DFT results

Crystal	Case	Method	Remark	Result
C_i near the SiO₂/4H-SiC interface on the polar c-plane faces	2.1 Å into the amorphous SiO2 from interface 1, the Si face, (0001), of 4H-SiC against SiO2, bonded to 1 O at charge +2, bonded to 1 H + 1 O + 1 Si at charge -1	TASK	one site in one model; its rebonding leaves an atom further out short of a bond; the defect moves or rebonds away from this site; its depth differs with its charge; the same calculation in HSE06 missed its lab check	effective electron correlation energy, U_eff, of the defect in charge state +1 -1.41 eV
Ga-vacancy defect near the interface of a pseudomorphically strained Al₀.₂₅Ga₀.₇₅N epilayer on GaN(0001)	3.5 Å into the Al0.25Ga0.75N from interface 2, the N face, (000-1), of GaN against Al0.25Ga0.75N, at a site bonded to 4 N	TASK	one site in one model; the defect moves or rebonds away from this site; includes a wider rearrangement of the stack; a broken-symmetry spin state; the same calculation in HSE06 missed its lab check	effective electron correlation energy, U_eff, of the defect in charge state +2 -0.89 eV; effective electron correlation energy, U_eff, of the defect in charge state +1 0.41 eV